Computed values

Q: What does G0W0 with spin-orbit coupling give for BiCa2F (P21/c)?
A: The computed E_gap is 1.56 eV.